Calculations on indium on the aluminum site near the interface of a-Al2O3 on a-InGaZnO4 (site in the amorphous InGaZnO4 film, 0.2 Å off interface 1, CN = 5 (O)) with HSE06 (remark: one site in one model; a metastable level; this method missed its lab check) yield a vertical trap level ET − EV(a-InGaZnO4) for charge +1 → 0 of 2.48 eV, a structural relaxation energy after vertical charging, q = +1 to q = 0 of 1.55 eV and a mass-weighted structural difference between the equilibrium geometries in charge states +1 and 0 of 4.6 amu^½ Å.

With r2SCAN+rVV10, we obtain for an N dangling bond bonded to two Si, close to the interface of Si3N4 on polar Al0.25Ga0.75N faces (3.3 Å into the amorphous Si3N4 from interface 2, the N face, (000-1), of Al0.25Ga0.75N against Si3N4, total charge 0, reaction: N• + H2 → N-H + H) (remark: one path at one site in one model; the released atom ends up bonded, not free; the reactants have a lower arrangement; not checked against measurements) an EIS relative to neutral DB + H2(g) of 0.47 eV.